crystal, space group, method, result
V6MoSe14, Cm, r2SCAN+D4, D_calc 5.80 g/cm3; energy above the lowest-energy combination of other phases 15 meV atom⁻¹
Tb2OSeF2, P63/m, r2SCAN, shear modulus μ 55 GPa; Young's modulus (Y) 140 GPa